Relaxed structures from a DFT study of Hf on Ta's site at the ⟨100⟩ edge dislocation in Ta (Im-3m)

They can include metastable forms and reference structures, such as a clean host or a free molecule. Learned potentials proposed many of the starting structures, and made any amorphous part.

The defect in the dipole's cell (HfTa407), relaxed in PBEsol with the first 200 atoms held:
408
Lattice="28.0768 0 0 0.112 27.8346 2.3206 0 0 9.2825" pbc="T T T"
Ta 1.74 1.215 2.318
Ta 12.309 1.242 2.318
Ta 5.327 1.472 2.318
Ta 8.729 1.502 2.318
Ta 17.715 3.101 2.318
Ta 21.093 3.052 2.319
Ta 24.468 3.122 2.318
Ta 14.313 3.249 2.318
Ta 27.883 3.274 2.318
Ta 3.347 3.497 2.319
Ta 10.697 3.538 2.317
Ta 7.019 3.828 2.317
Ta 16.106 5.436 2.319
Ta 19.435 5.353 2.319
Ta 22.764 5.365 2.319
Ta 26.097 5.458 2.318
Ta 1.37 5.593 2.318
Ta 12.763 5.572 2.317
Ta 4.778 5.749 2.321
Ta 9.258 5.774 2.313
Ta 17.836 7.697 2.318
Ta 21.106 7.659 2.319
Ta 24.381 7.711 2.319
Ta 14.589 7.81 2.318
Ta 27.636 7.831 2.318
Ta 2.739 8.019 2.319
Ta 11.427 8.005 2.315
Ta 5.71 8.284 2.317
Ta 8.484 8.375 2.315
Ta 0.963 10.323 2.319
Ta 13.211 10.316 2.317
Ta 4.005 10.595 2.318
Ta 10.188 10.617 2.316
Ta 7.082 10.804 2.316
Ta 2.404 12.882 2.318
Ta 5.515 13.109 2.318
Ta 8.672 13.114 2.316
Ta 3.933 15.4 2.317
Ta 10.266 15.406 2.318
Ta 7.101 15.495 2.317
Ta 5.497 17.825 2.317
Ta 8.721 17.83 2.318
Ta 7.118 20.176 2.318
Ta 5.461 22.47 2.318
Ta 8.789 22.482 2.318
Ta 3.756 24.713 2.319
Ta 10.51 24.734 2.319
Ta 7.131 24.783 2.318
Ta 1.984 26.882 2.318
Ta 12.273 26.921 2.318
Ta 5.442 27.041 2.318
Ta 8.841 27.06 2.318
Ta 14.161 1.058 4.639
Ta 28.016 1.079 4.639
Ta 3.553 1.359 4.638
Ta 10.469 1.425 4.638
Ta 7.043 1.525 4.638
Ta 19.401 3.06 4.639
Ta 22.783 3.075 4.639
Ta 16.023 3.164 4.639
Ta 26.164 3.188 4.639
Ta 1.551 3.376 4.639
Ta 12.562 3.352 4.638
Ta 5.207 3.688 4.639
Ta 8.789 3.801 4.638
Ta 21.1 5.344 4.639
Ta 17.769 5.387 4.64
Ta 24.431 5.407 4.639
Ta 14.436 5.5 4.639
Ta 27.765 5.52 4.638
Ta 11.097 5.629 4.637
Ta 3.053 5.663 4.64
Ta 6.778 5.936 4.645
Ta 16.206 7.748 4.639
Ta 19.47 7.666 4.639
Ta 22.744 7.674 4.64
Ta 26.014 7.767 4.639
Ta 1.161 7.909 4.639
Ta 12.992 7.902 4.637
Ta 4.266 8.111 4.638
Ta 9.918 8.076 4.635
Ta 7.119 8.6 4.637
Ta 2.487 10.444 4.639
Ta 11.692 10.442 4.636
Ta 5.509 10.768 4.638
Ta 8.679 10.779 4.637
Ta 3.943 13.016 4.638
Ta 10.246 13.026 4.637
Ta 7.096 13.143 4.637
Ta 5.514 15.464 4.637
Ta 8.687 15.472 4.638
Ta 7.109 17.841 4.638
Ta 5.48 20.161 4.638
Ta 8.754 20.169 4.639
Ta 7.124 22.491 4.639
Ta 5.441 24.76 4.639
Ta 8.823 24.775 4.639
Ta 3.726 26.98 4.638
Ta 10.546 27.007 4.639
Ta 7.143 27.07 4.639
Ta 1.74 1.215 6.959
Ta 12.309 1.242 6.959
Ta 5.327 1.472 6.959
Ta 8.729 1.501 6.959
Ta 17.715 3.101 6.96
Ta 21.093 3.052 6.96
Ta 24.468 3.122 6.959
Ta 14.313 3.249 6.96
Ta 27.883 3.274 6.959
Ta 3.347 3.497 6.96
Ta 10.697 3.538 6.958
Ta 7.019 3.828 6.959
Ta 16.106 5.436 6.96
Ta 19.435 5.353 6.96
Ta 22.764 5.365 6.96
Ta 26.097 5.458 6.959
Ta 1.37 5.593 6.959
Ta 12.763 5.572 6.958
Ta 4.778 5.749 6.962
Ta 9.258 5.774 6.954
Ta 17.836 7.697 6.96
Ta 21.106 7.659 6.961
Ta 24.381 7.711 6.96
Ta 14.589 7.81 6.959
Ta 27.636 7.831 6.959
Ta 2.739 8.019 6.96
Ta 11.427 8.005 6.956
Ta 5.71 8.284 6.958
Ta 8.484 8.375 6.956
Ta 0.963 10.323 6.96
Ta 13.211 10.316 6.958
Ta 4.005 10.595 6.959
Ta 10.188 10.617 6.957
Ta 7.082 10.804 6.958
Ta 2.404 12.882 6.959
Ta 5.515 13.109 6.959
Ta 8.672 13.114 6.957
Ta 3.933 15.4 6.958
Ta 10.266 15.406 6.959
Ta 7.101 15.495 6.958
Ta 5.497 17.825 6.958
Ta 8.721 17.83 6.959
Ta 7.118 20.176 6.959
Ta 5.461 22.47 6.96
Ta 8.789 22.482 6.959
Ta 3.756 24.713 6.96
Ta 10.51 24.734 6.96
Ta 7.131 24.783 6.959
Ta 1.984 26.882 6.959
Ta 12.273 26.921 6.959
Ta 5.442 27.041 6.959
Ta 8.841 27.06 6.96
Ta 14.162 1.058 9.28
Ta 28.016 1.079 9.28
Ta 3.553 1.359 9.279
Ta 10.469 1.425 9.279
Ta 7.043 1.525 9.279
Ta 19.401 3.06 9.28
Ta 22.783 3.075 9.28
Ta 16.023 3.164 9.28
Ta 26.164 3.188 9.28
Ta 1.551 3.376 9.28
Ta 12.562 3.352 9.279
Ta 5.206 3.688 9.28
Ta 8.789 3.801 9.279
Ta 21.1 5.343 9.28
Ta 17.769 5.387 9.281
Ta 24.431 5.407 9.279
Ta 14.436 5.5 9.28
Ta 27.765 5.52 9.279
Ta 11.097 5.629 9.277
Ta 3.053 5.663 9.281
Ta 6.778 5.936 9.285
Ta 16.206 7.748 9.28
Ta 19.47 7.666 9.28
Ta 22.744 7.674 9.281
Ta 26.014 7.767 9.28
Ta 1.161 7.909 9.28
Ta 12.992 7.902 9.277
Ta 4.266 8.111 9.279
Ta 9.918 8.076 9.276
Ta 7.119 8.6 9.277
Ta 2.487 10.444 9.28
Ta 11.692 10.442 9.277
Ta 5.509 10.768 9.279
Ta 8.679 10.779 9.277
Ta 3.943 13.016 9.279
Ta 10.246 13.026 9.278
Ta 7.096 13.143 9.278
Ta 5.514 15.464 9.278
Ta 8.687 15.472 9.279
Ta 7.109 17.841 9.278
Ta 5.48 20.161 9.279
Ta 8.754 20.169 9.28
Ta 7.125 22.491 9.279
Ta 5.441 24.76 9.28
Ta 8.823 24.775 9.28
Ta 3.726 26.98 9.279
Ta 10.546 27.007 9.279
Ta 7.143 27.07 9.279
Ta 19.381 0.776 2.319
Ta 22.784 0.796 2.319
Ta 15.947 0.914 2.319
Ta 26.242 0.956 2.319
Ta 19.504 10.003 2.319
Ta 22.729 10.009 2.32
Ta 16.316 10.113 2.317
Ta 25.922 10.127 2.32
Ta 21.125 12.338 2.321
Ta 17.958 12.421 2.32
Ta 24.292 12.437 2.321
Ta 14.849 12.631 2.317
Ta 27.403 12.643 2.318
Ta 11.785 12.889 2.317
Ta 19.551 14.712 2.32
Ta 22.71 14.728 2.318
Ta 16.431 14.931 2.32
Ta 25.818 14.957 2.319
Ta 0.818 15.195 2.318
Ta 13.368 15.194 2.319
Ta 21.143 17.026 2.321
Ta 18.024 17.192 2.319
Ta 24.21 17.249 2.319
Ta 15 17.511 2.32
Ta 27.255 17.513 2.316
Ta 2.301 17.706 2.316
Ta 11.903 17.718 2.319
Ta 16.781 19.82 2.32
Ta 25.479 19.82 2.313
Ta 0.588 20 2.318
Ta 13.631 20.025 2.32
Ta 3.844 20.122 2.317
Ta 10.388 20.139 2.318
Ta 19.003 22.031 2.295
Ta 23.456 22.097 2.319
Ta 26.856 22.24 2.318
Ta 15.467 22.263 2.319
Ta 2.129 22.374 2.318
Ta 12.12 22.401 2.318
Ta 21.205 24.019 2.324
Ta 17.547 24.281 2.321
Ta 24.894 24.348 2.322
Ta 0.345 24.559 2.318
Ta 13.918 24.585 2.319
Ta 19.491 26.338 2.318
Ta 22.899 26.37 2.323
Ta 15.923 26.586 2.32
Ta 26.494 26.624 2.32
Ta 19.704 19.409 2.351
Ta 22.501 19.574 2.354
Ta 17.675 0.829 4.638
Ta 21.081 0.769 4.638
Ta 24.499 0.857 4.639
Ta 17.903 10.043 4.639
Ta 21.117 9.993 4.641
Ta 24.331 10.057 4.641
Ta 14.749 10.204 4.638
Ta 27.495 10.217 4.64
Ta 19.537 12.358 4.64
Ta 22.712 12.371 4.641
Ta 16.393 12.512 4.639
Ta 25.858 12.528 4.64
Ta 0.866 12.761 4.639
Ta 13.313 12.755 4.638
Ta 21.129 14.685 4.641
Ta 17.977 14.795 4.641
Ta 24.279 14.822 4.64
Ta 14.903 15.068 4.64
Ta 27.356 15.075 4.639
Ta 2.366 15.309 4.638
Ta 11.825 15.314 4.639
Ta 19.538 17.04 4.641
Ta 22.71 17.072 4.64
Ta 16.515 17.375 4.641
Ta 25.737 17.389 4.638
Ta 0.727 17.618 4.638
Ta 13.467 17.625 4.64
Ta 3.893 17.778 4.637
Ta 10.32 17.79 4.639
Ta 21.084 19.238 4.642
Ta 18.27 19.728 4.643
Ta 23.965 19.722 4.639
Ta 15.225 19.928 4.642
Ta 27.063 19.926 4.638
Ta 2.21 20.066 4.638
Ta 12.018 20.089 4.639
Ta 21.471 21.909 4.631
Ta 17.149 22.201 4.642
Ta 25.173 22.175 4.637
Ta 0.463 22.313 4.639
Ta 13.794 22.337 4.639
Ta 3.794 22.426 4.639
Ta 10.456 22.45 4.638
Ta 19.434 24.03 4.64
Ta 23.027 24.159 4.639
Ta 15.68 24.474 4.64
Ta 26.682 24.461 4.639
Ta 2.063 24.645 4.639
Ta 12.205 24.67 4.639
Ta 21.177 26.311 4.64
Ta 17.756 26.41 4.64
Ta 24.679 26.482 4.639
Ta 0.213 26.758 4.638
Ta 14.068 26.772 4.639
Ta 19.704 19.409 6.936
Ta 22.501 19.575 6.929
Ta 19.383 0.779 6.96
Ta 22.782 0.797 6.96
Ta 15.947 0.915 6.96
Ta 26.245 0.958 6.96
Ta 19.504 10.003 6.96
Ta 22.729 10.009 6.962
Ta 16.316 10.113 6.959
Ta 25.922 10.128 6.961
Ta 21.125 12.338 6.961
Ta 17.958 12.421 6.96
Ta 24.292 12.437 6.961
Ta 14.849 12.631 6.96
Ta 27.404 12.643 6.961
Ta 11.785 12.889 6.958
Ta 19.552 14.712 6.962
Ta 22.711 14.728 6.962
Ta 16.431 14.932 6.961
Ta 25.818 14.957 6.96
Ta 0.819 15.195 6.96
Ta 13.368 15.194 6.96
Ta 21.143 17.026 6.961
Ta 18.024 17.192 6.963
Ta 24.21 17.25 6.959
Ta 15 17.511 6.962
Ta 27.255 17.513 6.961
Ta 2.302 17.706 6.959
Ta 11.903 17.718 6.961
Ta 16.781 19.819 6.966
Ta 25.479 19.821 6.963
Ta 0.588 20.001 6.96
Ta 13.631 20.025 6.96
Ta 3.844 20.122 6.959
Ta 10.388 20.14 6.959
Ta 19.003 22.031 6.996
Ta 23.456 22.099 6.952
Ta 26.856 22.24 6.96
Ta 15.467 22.263 6.962
Ta 2.128 22.374 6.961
Ta 12.12 22.402 6.959
Ta 21.205 24.019 6.954
Ta 17.547 24.281 6.958
Ta 24.895 24.348 6.954
Ta 0.345 24.559 6.96
Ta 13.918 24.585 6.959
Ta 19.491 26.338 6.961
Ta 22.899 26.37 6.956
Ta 15.922 26.586 6.959
Ta 26.494 26.624 6.958
Ta 17.675 0.829 9.281
Ta 21.081 0.769 9.282
Ta 24.499 0.857 9.282
Ta 17.903 10.042 9.28
Ta 21.117 9.993 9.282
Ta 24.331 10.057 9.282
Ta 14.749 10.204 9.279
Ta 27.495 10.217 9.281
Ta 19.539 12.358 9.282
Ta 22.711 12.371 9.282
Ta 16.394 12.512 9.28
Ta 25.857 12.529 9.281
Ta 0.867 12.76 9.28
Ta 13.312 12.755 9.28
Ta 21.128 14.685 9.282
Ta 17.975 14.792 9.282
Ta 24.281 14.821 9.281
Ta 14.902 15.069 9.281
Ta 27.355 15.076 9.28
Ta 2.366 15.309 9.28
Ta 11.825 15.314 9.28
Ta 19.54 17.031 9.282
Ta 22.71 17.067 9.281
Ta 16.521 17.375 9.283
Ta 25.723 17.398 9.28
Ta 0.725 17.617 9.279
Ta 13.466 17.626 9.281
Ta 3.894 17.778 9.278
Ta 10.319 17.79 9.28
Hf 21.079 19.322 9.283
Ta 18.268 19.715 9.284
Ta 23.937 19.73 9.281
Ta 15.222 19.929 9.283
Ta 27.061 19.924 9.28
Ta 2.21 20.065 9.279
Ta 12.017 20.09 9.28
Ta 21.529 22.022 9.271
Ta 17.135 22.195 9.283
Ta 25.171 22.174 9.279
Ta 0.46 22.312 9.281
Ta 13.791 22.338 9.28
Ta 3.794 22.426 9.28
Ta 10.456 22.45 9.279
Ta 19.43 24.057 9.281
Ta 23.061 24.197 9.28
Ta 15.676 24.478 9.281
Ta 26.678 24.459 9.28
Ta 2.062 24.645 9.28
Ta 12.204 24.671 9.28
Ta 21.179 26.329 9.281
Ta 17.751 26.415 9.281
Ta 24.688 26.493 9.28
Ta 0.211 26.756 9.279
Ta 14.068 26.772 9.28

The defect in the dipole's cell (HfTa407), relaxed in PBEsol with the first 194 atoms held:
408
Lattice="28.0768 0 0 0.112 27.8346 2.3206 0 0 9.2825" pbc="T T T"
Ta 19.383 0.775 2.318
Ta 22.782 0.793 2.319
Ta 15.951 0.914 2.319
Ta 26.24 0.953 2.319
Ta 17.715 3.101 2.318
Ta 21.093 3.052 2.319
Ta 24.468 3.122 2.318
Ta 14.313 3.249 2.318
Ta 27.883 3.274 2.318
Ta 3.347 3.497 2.319
Ta 10.697 3.538 2.317
Ta 7.019 3.828 2.317
Ta 16.106 5.436 2.319
Ta 19.435 5.353 2.319
Ta 22.764 5.365 2.319
Ta 26.097 5.458 2.318
Ta 1.37 5.593 2.318
Ta 12.763 5.572 2.317
Ta 4.778 5.749 2.321
Ta 9.258 5.774 2.313
Ta 17.836 7.697 2.318
Ta 21.106 7.659 2.319
Ta 24.381 7.711 2.319
Ta 14.589 7.81 2.318
Ta 27.636 7.831 2.318
Ta 2.739 8.019 2.319
Ta 11.427 8.005 2.315
Ta 5.71 8.284 2.317
Ta 8.484 8.375 2.315
Ta 19.503 10.005 2.319
Ta 22.727 10.01 2.32
Ta 16.317 10.117 2.317
Ta 25.921 10.127 2.32
Ta 0.963 10.323 2.319
Ta 13.211 10.316 2.317
Ta 21.123 12.34 2.32
Ta 17.958 12.429 2.319
Ta 24.292 12.435 2.32
Ta 19.552 14.721 2.321
Ta 22.71 14.726 2.319
Ta 21.143 17.031 2.32
Ta 19.74 19.46 2.322
Ta 22.514 19.551 2.32
Ta 18.967 22.061 2.325
Ta 23.446 22.086 2.318
Ta 21.206 24.007 2.319
Ta 19.495 26.333 2.319
Ta 22.897 26.362 2.319
Ta 17.678 0.828 4.639
Ta 21.081 0.765 4.639
Ta 24.498 0.855 4.64
Ta 19.401 3.06 4.639
Ta 22.783 3.075 4.639
Ta 16.023 3.164 4.639
Ta 26.164 3.188 4.639
Ta 1.551 3.376 4.639
Ta 12.562 3.352 4.638
Ta 5.207 3.688 4.639
Ta 8.789 3.801 4.638
Ta 21.1 5.344 4.639
Ta 17.769 5.387 4.64
Ta 24.431 5.407 4.639
Ta 14.436 5.5 4.639
Ta 27.765 5.52 4.638
Ta 11.097 5.629 4.637
Ta 3.053 5.663 4.64
Ta 6.778 5.936 4.645
Ta 16.206 7.748 4.639
Ta 19.47 7.666 4.639
Ta 22.744 7.674 4.64
Ta 26.014 7.767 4.639
Ta 1.161 7.909 4.639
Ta 12.992 7.902 4.637
Ta 4.266 8.111 4.638
Ta 9.918 8.076 4.635
Ta 7.119 8.6 4.637
Ta 17.903 10.046 4.639
Ta 21.115 9.994 4.641
Ta 24.33 10.056 4.641
Ta 14.75 10.207 4.638
Ta 27.495 10.216 4.64
Ta 19.537 12.363 4.64
Ta 22.71 12.371 4.641
Ta 16.396 12.52 4.639
Ta 25.858 12.526 4.64
Ta 21.129 14.691 4.641
Ta 17.979 14.809 4.641
Ta 24.281 14.818 4.64
Ta 19.545 17.056 4.641
Ta 22.715 17.067 4.64
Ta 21.105 19.235 4.641
Ta 21.446 21.899 4.638
Ta 19.435 24.034 4.64
Ta 23.018 24.146 4.639
Ta 21.181 26.31 4.64
Ta 17.755 26.41 4.64
Ta 24.671 26.476 4.64
Ta 19.383 0.775 6.96
Ta 22.782 0.793 6.96
Ta 15.951 0.914 6.96
Ta 26.24 0.953 6.96
Ta 17.715 3.101 6.96
Ta 21.093 3.052 6.96
Ta 24.468 3.122 6.959
Ta 14.313 3.249 6.96
Ta 27.883 3.274 6.959
Ta 3.347 3.497 6.96
Ta 10.697 3.538 6.958
Ta 7.019 3.828 6.959
Ta 16.106 5.436 6.96
Ta 19.435 5.353 6.96
Ta 22.764 5.365 6.96
Ta 26.097 5.458 6.959
Ta 1.37 5.593 6.959
Ta 12.763 5.572 6.958
Ta 4.778 5.749 6.962
Ta 9.258 5.774 6.954
Ta 17.836 7.697 6.96
Ta 21.106 7.659 6.961
Ta 24.381 7.711 6.96
Ta 14.589 7.81 6.959
Ta 27.636 7.831 6.959
Ta 2.739 8.019 6.96
Ta 11.427 8.005 6.956
Ta 5.71 8.284 6.958
Ta 8.484 8.375 6.956
Ta 19.503 10.005 6.96
Ta 22.727 10.01 6.962
Ta 16.317 10.117 6.959
Ta 25.921 10.127 6.961
Ta 0.963 10.323 6.96
Ta 13.211 10.316 6.958
Ta 21.123 12.34 6.962
Ta 17.958 12.429 6.96
Ta 24.292 12.435 6.961
Ta 19.552 14.721 6.962
Ta 22.71 14.726 6.961
Ta 21.143 17.031 6.961
Ta 19.741 19.461 6.963
Ta 22.515 19.551 6.961
Ta 18.966 22.062 6.966
Ta 23.446 22.086 6.959
Ta 21.206 24.007 6.961
Ta 19.495 26.333 6.96
Ta 22.897 26.362 6.96
Ta 17.678 0.828 9.28
Ta 21.081 0.765 9.28
Ta 24.498 0.855 9.281
Ta 19.401 3.06 9.28
Ta 22.783 3.075 9.28
Ta 16.023 3.164 9.28
Ta 26.164 3.188 9.28
Ta 1.551 3.376 9.28
Ta 12.562 3.352 9.279
Ta 5.206 3.688 9.28
Ta 8.789 3.801 9.279
Ta 21.1 5.343 9.28
Ta 17.769 5.387 9.281
Ta 24.431 5.407 9.279
Ta 14.436 5.5 9.28
Ta 27.765 5.52 9.279
Ta 11.097 5.629 9.277
Ta 3.053 5.663 9.281
Ta 6.778 5.936 9.285
Ta 16.206 7.748 9.28
Ta 19.47 7.666 9.28
Ta 22.744 7.674 9.281
Ta 26.014 7.767 9.28
Ta 1.161 7.909 9.28
Ta 12.992 7.902 9.277
Ta 4.266 8.111 9.279
Ta 9.918 8.076 9.276
Ta 7.119 8.6 9.277
Ta 17.903 10.046 9.279
Ta 21.115 9.994 9.281
Ta 24.33 10.056 9.282
Ta 14.75 10.207 9.279
Ta 27.495 10.216 9.28
Ta 19.537 12.363 9.281
Ta 22.71 12.371 9.282
Ta 16.395 12.52 9.279
Ta 25.858 12.526 9.28
Ta 21.129 14.691 9.282
Ta 17.979 14.809 9.282
Ta 24.282 14.818 9.281
Ta 19.545 17.056 9.282
Ta 22.715 17.067 9.281
Ta 21.105 19.235 9.282
Ta 21.447 21.899 9.277
Ta 19.435 24.034 9.281
Ta 23.018 24.146 9.28
Ta 21.181 26.31 9.28
Ta 17.755 26.41 9.281
Ta 24.671 26.476 9.281
Ta 1.739 1.216 2.318
Ta 12.31 1.244 2.318
Ta 5.328 1.474 2.318
Ta 8.73 1.503 2.317
Ta 4.004 10.595 2.318
Ta 10.188 10.617 2.317
Ta 7.081 10.803 2.317
Ta 14.853 12.636 2.318
Ta 27.403 12.64 2.319
Ta 2.402 12.88 2.318
Ta 11.788 12.888 2.317
Ta 5.514 13.109 2.318
Ta 8.672 13.114 2.316
Ta 16.439 14.944 2.32
Ta 25.819 14.952 2.319
Ta 0.817 15.191 2.318
Ta 13.377 15.194 2.319
Ta 3.929 15.395 2.317
Ta 10.27 15.401 2.318
Ta 7.101 15.49 2.317
Ta 18.037 17.218 2.32
Ta 24.219 17.239 2.319
Ta 15.017 17.518 2.32
Ta 27.257 17.511 2.318
Ta 2.296 17.701 2.317
Ta 11.914 17.711 2.319
Ta 5.496 17.82 2.316
Ta 8.721 17.824 2.317
Ta 16.798 19.829 2.322
Ta 25.485 19.816 2.319
Ta 0.584 20.004 2.319
Ta 13.64 20.025 2.319
Ta 3.828 20.121 2.318
Ta 10.404 20.135 2.318
Ta 7.118 20.175 2.317
Ta 26.85 22.242 2.319
Ta 15.465 22.264 2.32
Ta 2.12 22.383 2.32
Ta 12.126 22.404 2.318
Ta 5.46 22.473 2.318
Ta 8.79 22.484 2.318
Ta 17.529 24.297 2.319
Ta 24.875 24.338 2.318
Ta 0.336 24.563 2.319
Ta 13.917 24.589 2.318
Ta 3.752 24.717 2.319
Ta 10.515 24.738 2.318
Ta 7.132 24.786 2.318
Ta 15.918 26.594 2.319
Ta 26.482 26.621 2.319
Ta 1.982 26.885 2.318
Ta 12.276 26.924 2.318
Ta 5.443 27.04 2.317
Ta 8.84 27.058 2.318
Ta 14.163 1.06 4.639
Ta 28.015 1.08 4.639
Ta 3.552 1.359 4.638
Ta 10.47 1.425 4.638
Ta 7.043 1.526 4.638
Ta 2.487 10.444 4.64
Ta 11.692 10.441 4.636
Ta 5.508 10.766 4.638
Ta 8.68 10.777 4.636
Ta 0.866 12.759 4.639
Ta 13.316 12.757 4.638
Ta 3.942 13.015 4.638
Ta 10.246 13.025 4.637
Ta 7.096 13.139 4.637
Ta 14.912 15.076 4.64
Ta 27.355 15.073 4.639
Ta 2.362 15.306 4.636
Ta 11.834 15.312 4.637
Ta 5.513 15.461 4.635
Ta 8.688 15.469 4.636
Ta 16.533 17.393 4.642
Ta 25.736 17.39 4.639
Ta 0.726 17.616 4.639
Ta 13.478 17.626 4.64
Ta 3.888 17.773 4.634
Ta 7.109 17.842 4.644
Ta 10.328 17.783 4.636
Ta 23.957 19.723 4.64
Ta 18.307 19.759 4.643
Ta 15.233 19.933 4.642
Ta 27.062 19.925 4.64
Ta 2.207 20.068 4.64
Ta 12.022 20.087 4.639
Ta 5.453 20.161 4.599
Ta 8.782 20.17 4.599
Ta 17.129 22.206 4.642
Ta 25.17 22.171 4.639
Ta 0.455 22.316 4.64
Ta 13.792 22.337 4.639
Ta 3.786 22.433 4.636
Ta 7.124 22.488 4.645
Ta 10.464 22.454 4.634
Ta 15.665 24.483 4.64
Ta 26.67 24.459 4.639
Ta 2.055 24.649 4.637
Ta 12.207 24.674 4.637
Ta 5.441 24.762 4.636
Ta 8.824 24.776 4.636
Ta 0.205 26.757 4.638
Ta 14.066 26.778 4.639
Ta 3.727 26.982 4.636
Ta 10.546 27.009 4.637
Ta 7.143 27.073 4.638
Ta 1.739 1.216 6.959
Ta 12.31 1.244 6.959
Ta 5.327 1.474 6.96
Ta 8.73 1.504 6.959
Ta 4.004 10.595 6.96
Ta 10.188 10.616 6.958
Ta 7.081 10.802 6.958
Ta 14.852 12.636 6.959
Ta 27.403 12.64 6.96
Ta 2.403 12.88 6.959
Ta 11.788 12.889 6.958
Ta 5.515 13.105 6.959
Ta 8.671 13.109 6.958
Ta 16.439 14.945 6.961
Ta 25.819 14.952 6.96
Ta 0.817 15.192 6.959
Ta 13.376 15.197 6.96
Ta 3.925 15.388 6.958
Ta 10.274 15.395 6.959
Ta 7.101 15.484 6.958
Ta 18.037 17.218 6.962
Ta 24.219 17.239 6.96
Ta 15.013 17.519 6.961
Ta 27.26 17.511 6.96
Ta 2.3 17.707 6.958
Ta 11.911 17.718 6.961
Ta 5.471 17.784 6.958
Ta 8.747 17.787 6.959
Ta 16.798 19.829 6.963
Ta 25.485 19.815 6.96
Ta 0.586 20.003 6.961
Ta 13.638 20.025 6.961
Ta 3.849 20.124 6.959
Ta 10.383 20.138 6.96
Hf 7.119 20.18 6.958
Ta 26.854 22.241 6.96
Ta 15.462 22.262 6.961
Ta 2.124 22.378 6.961
Ta 12.122 22.401 6.959
Ta 5.427 22.515 6.96
Ta 8.823 22.526 6.959
Ta 17.527 24.297 6.961
Ta 24.876 24.337 6.959
Ta 0.338 24.561 6.96
Ta 13.915 24.587 6.96
Ta 3.747 24.724 6.96
Ta 10.52 24.745 6.96
Ta 7.132 24.791 6.959
Ta 15.916 26.593 6.96
Ta 26.483 26.62 6.96
Ta 1.982 26.884 6.959
Ta 12.276 26.923 6.959
Ta 5.443 27.046 6.959
Ta 8.841 27.064 6.96
Ta 14.163 1.059 9.28
Ta 28.015 1.079 9.281
Ta 3.553 1.36 9.28
Ta 10.47 1.426 9.279
Ta 7.043 1.525 9.28
Ta 2.487 10.444 9.281
Ta 11.692 10.441 9.278
Ta 5.508 10.766 9.28
Ta 8.68 10.777 9.279
Ta 0.866 12.759 9.28
Ta 13.316 12.757 9.279
Ta 3.942 13.015 9.28
Ta 10.246 13.025 9.279
Ta 7.095 13.139 9.279
Ta 14.912 15.076 9.28
Ta 27.355 15.073 9.28
Ta 2.362 15.306 9.282
Ta 11.834 15.312 9.283
Ta 5.513 15.461 9.28
Ta 8.688 15.469 9.281
Ta 16.533 17.393 9.282
Ta 25.735 17.39 9.28
Ta 0.726 17.617 9.28
Ta 13.478 17.626 9.281
Ta 3.888 17.773 9.281
Ta 7.109 17.842 9.272
Ta 10.328 17.783 9.283
Ta 23.957 19.723 9.281
Ta 18.308 19.758 9.283
Ta 15.233 19.933 9.282
Ta 27.062 19.925 9.28
Ta 2.207 20.068 9.28
Ta 12.022 20.087 9.28
Ta 5.452 20.161 9.318
Ta 8.782 20.169 9.318
Ta 17.129 22.206 9.283
Ta 25.17 22.171 9.28
Ta 0.455 22.316 9.281
Ta 13.792 22.336 9.281
Ta 3.786 22.433 9.284
Ta 7.125 22.488 9.273
Ta 10.464 22.454 9.283
Ta 15.666 24.483 9.281
Ta 26.67 24.459 9.28
Ta 2.055 24.649 9.282
Ta 12.207 24.673 9.282
Ta 5.441 24.762 9.284
Ta 8.824 24.776 9.283
Ta 0.205 26.757 9.28
Ta 14.066 26.778 9.28
Ta 3.727 26.982 9.281
Ta 10.546 27.009 9.281
Ta 7.143 27.073 9.28
